Simulation summary

A complex of Ge at a substitutional site and the N interstitial (Ge_Si–N_i) in c-silicon (charge 0, spin 1/2, about Cs symmetry, nucleus: Si with 4 Si at 2.33 to 2.36 Å, 3.73 Å from the atom with the most spin, mean of 2 alike) was studied in DD-PBE0 on HSE06 geometries, where its Voronoi atomic spin population ρ equals 0.030 electrons.
Within r2SCAN on HSE06 geometries, a complex of a N-for-C substitution and a missing Si atom (N_C–v_Si) in 4H-silicon carbide (4H polytype, charge -2, spin 1/2, on the hexagonal site of C and the quasi-cubic site of Si, about C1 symmetry, nucleus: C with 3 Si at 1.83 to 1.84 Å, with the most spin) is found to have a Voronoi atomic spin population ρ of 0.666 electrons.
Li on Hf's site in monoclinic HfO2 (space group P21/c) (charge -2, spin 1/2, about C1 symmetry, nucleus: Hf with 7 O at 2.04 to 2.22 Å, 2.21 Å from the atom with the most spin) was studied in PBEsol on HSE06 geometries (remark: this charge is never the stable one), where its Voronoi atomic spin population ρ equals -0.011 electrons.